Q: What does r2SCAN+rVV10 shifted to the HSE06 gap give for trigonal RbMgScCl6 in P-31c, no. 163?
A: The RI at 589 nm (polarization ⊥ c) is 1.68 and the c-axis refractive index at 589 nm is 1.67.

Q: What does r2SCAN+rVV10 shifted to the HSE06 gap give for rhombohedral SrIn2SnBr6 in R3, no. 146?
A: The RI at 589 nm (polarization ⊥ c) is 2.21 and the c-axis refractive index at 589 nm is 2.16.

Q: What does r2SCAN+rVV10 shifted to the HSE06 gap give for rhombohedral Pb2HgI4 in R-3m, no. 166?
A: The RI at 589 nm (polarization ⊥ c) is 2.73 and the c-axis refractive index at 589 nm is 2.77.

Task: estimate the r2SCAN+U+rVV10 shifted to the HSE06 gap result for K4Mn3Cl10 in I4/mmm.
Answer: RI at 589 nm (polarization ⊥ c) 1.73 and c-axis refractive index at 589 nm 1.72

Task: estimate the r2SCAN shifted to the HSE06 gap result for monoclinic CuMgScS3 in P21/m, no. 11.
Answer: refractive index (589 nm, 31° from c) 2.76, refractive index along the b axis at 589 nm 2.88 and real part of the refractive index at 589 nm with the electric field 43° off the a axis 2.98

Task: estimate the r2SCAN+U+rVV10 shifted to the HSE06 gap result for RbTlFe2Br8 in P-1.
Answer: refractive index at 589 nm in a direction 34° from the b axis 1.96, refractive index at 589 nm in a direction 56° from the b axis 2.01 and refractive index (589 nm, 36° from c) 2.04

Task: estimate the r2SCAN+rVV10 shifted to the HSE06 gap result for Rb5AuO2Te in P4/mmm.
Answer: RI at 589 nm (polarization ⊥ c) 1.84 and c-axis refractive index at 589 nm 1.99

Q: What does r2SCAN shifted to the HSE06 gap give for orthorhombic Bi24V2O41 in P222, no. 16?
A: The index of refraction for a-polarized light (589 nm) is 2.44, the refractive index along the b axis at 589 nm is 2.46 and the c-axis refractive index at 589 nm is 2.41.